Calculated properties

HSE06 run on O-site vacancy in amorphous quaternary In–Ga–Zn–O, In:Ga:Zn = 1:2:1, 6 sites averaged, 2 Ga and 1 Zn around the O site (remark: a learned potential made the glass; not checked against measurements) finished: lowest single-hop vacancy migration barrier, charge +2 = 0.73 eV
HISS run on interstitial H in amorphous In-Zn-O with an In/Zn atomic ratio of 2/1, site mean (remark: a learned potential made the glass; not checked against measurements; in r2SCAN it would probably ionise first at some sites; a larger cell would probably lower r2SCAN's barrier at some sites) finished: minimum one-step diffusion barrier for H hopping between metal neighbors in the -1 charge state = 1.07 eV
HISS run on interstitial H in amorphous Ga-Zn-O with an Ga/Zn atomic ratio of 1/2, site mean (remark: a learned potential made the glass; not checked against measurements) finished: Em,min for one proton hop to another O, q = +1 = 0.69 eV
HSE06 run on an O vacancy in amorphous InGaZnO4, mean over 5 sites with 3 In + 1 Ga around the O site (remark: a learned potential made the glass; not checked against measurements) finished: lowest single-hop vacancy migration barrier, charge +2 = 0.43 eV
r2SCAN run on an O vacancy in amorphous In-Zn oxide (In:Zn = 1:3), mean over sites (remark: a learned potential made the glass; not checked against measurements) finished: lowest single-hop vacancy migration barrier, charge +2 = 0.55 eV
r2SCAN run on interstitial H in amorphous In-Ga-O with an In/Ga atomic ratio of 2/1, site mean (remark: a learned potential made the glass; not checked against measurements; in r2SCAN it would probably ionise first at some sites) finished: minimum one-step diffusion barrier for H hopping between metal neighbors in the -1 charge state = 0.81 eV
r2SCAN run on single H substituting for one O in amorphous In–Ga oxide of composition In:Ga = 1:2, site mean (remark: a learned potential made the glass; not checked against measurements) finished: minimum one-step diffusion barrier for H hopping between metal neighbors in the +1 charge state = 1.37 eV, Ea,min of the single hop from H on metal to hydroxyl, q = +1 = 1.22 eV
HSE06 run on V_OH defect (one H inside an O vacancy) in a-In-Ga-Zn-O with In:Ga:Zn = 1:4:1, site mean (remark: a learned potential made the glass; not checked against measurements) finished: Ea,min of the single hop from H on metal to hydroxyl, q = +1 = 1.33 eV, minimum one-step diffusion barrier for H hopping between metal neighbors in the +1 charge state = 2.00 eV
HISS run on interstitial H in amorphous In-Ga-Zn oxide (In:Ga:Zn = 1:1:4), mean over sites (remark: a learned potential made the glass; not checked against measurements; only 11 of 24 sites gave a value; in r2SCAN it would probably ionise first at some sites; a larger cell would probably lower r2SCAN's barrier at most sites) finished: Ea,min of the single hop from H on metal to hydroxyl, q = -1 = 1.35 eV
HSE06 run on interstitial hydrogen in amorphous indium gallium zinc oxide (In:Ga:Zn = 2:1:3), site mean (remark: a learned potential made the glass; not checked against measurements; only 10 of 28 sites gave a value; in r2SCAN it would probably ionise first at some sites; a larger cell would probably lower r2SCAN's barrier at most sites) finished: Ea,min of the single hop from H on metal to hydroxyl, q = -1 = 1.03 eV
HSE06 (relaxed in HSE06) run on interstitial H in amorphous In-Zn oxide (In:Zn = 1:2), mean over sites (remark: a learned potential made the glass; not checked against measurements; in r2SCAN it would probably ionise first at some sites; a larger cell would probably lower r2SCAN's barrier at some sites) finished: minimum one-step diffusion barrier for H hopping between metal neighbors in the -1 charge state = 0.71 eV
r2SCAN run on interstitial H2 molecule in amorphous In-Ga-Zn oxide (In:Ga:Zn = 1:3:6), void-adjacent site average (remark: a learned potential made the glass; not checked against measurements) finished: lowest single-hop barrier for H2 dissociation into a metal-bound H and a hydroxyl in charge state 0 = 0.50 eV, barrier height of the easiest single hop of H2 to a new site, charge state 0 = 0.96 eV
HSE06 (relaxed in HSE06) run on interstitial H in amorphous In-Ga-O with an In/Ga atomic ratio of 1/1, site mean (remark: a learned potential made the glass; not checked against measurements; only 9 of 32 sites gave a value; in r2SCAN it would probably ionise first at some sites; a larger cell would probably lower r2SCAN's barrier at some sites) finished: Ea,min of the single hop from H on metal to hydroxyl, q = -1 = 1.14 eV
DD-PBE0 run on O-site vacancy in amorphous quaternary In–Ga–Zn–O, In:Ga:Zn = 3:1:2, site mean (remark: a learned potential made the glass; not checked against measurements) finished: lowest single-hop vacancy migration barrier, charge +2 = 0.62 eV
HSE06 run on single H substituting for one O in amorphous In–Zn oxide of composition In:Zn = 5:1, 5-site average, 3 In around the site (remark: a learned potential made the glass; not checked against measurements; in r2SCAN it would probably ionise first at some sites) finished: Ea,min of the single hop from H on metal to hydroxyl, q = +1 = 0.96 eV
HISS run on V_OH defect (one H inside an O vacancy) in a-In-Ga-Zn-O with In:Ga:Zn = 4:1:1, site mean (remark: a learned potential made the glass; not checked against measurements; in r2SCAN it would probably ionise first at some sites) finished: Ea,min of the single hop from H on metal to hydroxyl, q = +1 = 1.45 eV, minimum one-step diffusion barrier for H hopping between metal neighbors in the +1 charge state = 1.71 eV
HSE06 run on interstitial H in amorphous Ga-Zn oxide (Ga:Zn = 2:1), mean over 4 sites with 2 Ga around the site (remark: a learned potential made the glass; not checked against measurements; in r2SCAN it would probably ionise first at some sites) finished: minimum one-step diffusion barrier for H hopping between metal neighbors in the -1 charge state = 0.81 eV
r2SCAN run on an interstitial H2 molecule in amorphous In-Ga-Zn oxide (In:Ga:Zn = 3:2:1), mean over sites beside voids (remark: a learned potential made the glass; not checked against measurements) finished: lowest single-hop barrier for H2 dissociation into a metal-bound H and a hydroxyl in charge state 0 = 0.56 eV, barrier height of the easiest single hop of H2 to a new site, charge state 0 = 1.10 eV
HISS run on an O vacancy holding two H in amorphous In-Ga-Zn oxide (In:Ga:Zn = 2:1:2), mean over sites (remark: a learned potential made the glass; not checked against measurements) finished: minimum one-step diffusion barrier for H hopping between metal neighbors in the 0 charge state = 0.61 eV
DD-PBE0 run on O vacancy holding two H in amorphous In-Ga-Zn oxide (In:Ga:Zn = 2:1:1), site mean (remark: a learned potential made the glass; not checked against measurements) finished: minimum one-step diffusion barrier for H hopping between metal neighbors in the 0 charge state = 0.55 eV, minimum activation barrier for one-step conversion of two M–H bonds to one M–H bond and one O–H bond at charge 0 = 1.03 eV
HSE06 run on interstitial hydrogen in amorphous indium gallium zinc oxide (In:Ga:Zn = 4:2:3), average over 5 sites with 2 In and 1 Zn in the first cation shell of the hydroxyl O (remark: a learned potential made the glass; not checked against measurements) finished: Em,min for one proton hop to another O, q = +1 = 0.71 eV
r2SCAN run on single H substituting for one O in amorphous Ga–Zn oxide of composition Ga:Zn = 1:5, site mean (remark: a learned potential made the glass; not checked against measurements) finished: Ea,min of the single hop from H on metal to hydroxyl, q = +1 = 1.28 eV, minimum one-step diffusion barrier for H hopping between metal neighbors in the +1 charge state = 1.46 eV
HSE06 run on interstitial H in amorphous Ga-Zn oxide (Ga:Zn = 5:1), mean over 4 sites with 1 Ga around the site (remark: a learned potential made the glass; not checked against measurements) finished: Ea,min of the single hop from H on metal to hydroxyl, q = -1 = 1.36 eV
HISS run on an O vacancy holding two H in amorphous In-Ga-Zn oxide (In:Ga:Zn = 2:3:1), mean over sites (remark: a learned potential made the glass; not checked against measurements; in r2SCAN it would probably ionise first at some sites; a larger cell would probably lower r2SCAN's barrier at some sites) finished: H2 formation barrier from two metal-bound H (lowest single hop, charge state 0) = 1.71 eV